Computed values

SiC in F-43m, As_Si substitutional defect at a 90° Shockley partial with Si core, Burgers vector 1/6⟨112⟩, line along ⟨110⟩, glide plane (111), core structure: glide set, with the double-period reconstruction, one defect per 12.3 Å of line
functional: r2SCAN meta-GGA
distance from As to its nearest atom (in the bulk, charge +1): 1.93 Å
Löwdin charge of As (in the bulk, charge +1): 1.17 e

GaAs in F-43m, As_Ga at the As-core Lomer edge dislocation, Burgers vector 1/2⟨110⟩, line along ⟨110⟩, glide plane (001), core structure: 5/7 ring, one defect per 16.0 Å of line
functional: r2SCAN meta-GGA
remark: the crystal between the cell's cores is strongly sheared
distance from As to its nearest atom (at the core, charge 0): 2.55 Å
Löwdin charge of As (at the core, charge 0): 0.18 e
distance of its best site from the core's centre (charge 0): 3.2 Å
excess Voronoi volume of its best site in the clean core (charge 0): 18.9 %